Q: What does r2SCAN+rVV10 with independent particles and HSE06's gap give for rhombohedral lead zirconate (space group R3c) (gap: HSE06, wavelength: 589, thickness: 500)?
A: The electronic permittivity by independent particles is 5.39.
Measurements on PbZrO3 (Pbam) find an electronic permittivity of 4.8.

Task: estimate the r2SCAN+rVV10 with independent particles and HSE06's gap result for RbCuS (space group P63/mmc) (gap: HSE06, wavelength: 589, thickness: 500).
Answer: electronic permittivity by independent particles 5.18

Q: What does r2SCAN with independent particles and HSE06's gap give for Rb2CaH4 (space group I4/mmm) (gap: HSE06, wavelength: 589, thickness: 500)?
A: The electronic permittivity by independent particles is 2.69.

Task: estimate the r2SCAN+rVV10 with independent particles and HSE06's gap result for Lu3H2O3F (space group P42mc) (gap: HSE06, wavelength: 589, thickness: 500).
Answer: electronic permittivity by independent particles 3.98

Q: What does r2SCAN with independent particles and HSE06's gap give for LaZnNTe (space group Pna21) (gap: HSE06, wavelength: 589, thickness: 500)?
A: The electronic permittivity by independent particles is 7.25.

Q: What does r2SCAN with independent particles and HSE06's gap give for CaCO3 (space group P3221) (gap: HSE06, wavelength: 589, thickness: 500)?
A: The electronic permittivity by independent particles is 2.68.
When CaCO3 (calcite, R-3c) is measured, the electronic permittivity is 2.182 (along c, extrapolated from visible refractive index, refractive index dispersion).

Task: estimate the r2SCAN+rVV10 with independent particles and HSE06's gap result for NbOCl2 (space group P21/c) (gap: HSE06, wavelength: 589, thickness: 500).
Answer: electronic permittivity by independent particles 5.21

Task: estimate the r2SCAN with independent particles and HSE06's gap result for Pa2O4S (space group R-3m) (gap: HSE06, wavelength: 589, thickness: 500).
Answer: electronic permittivity by independent particles 7.95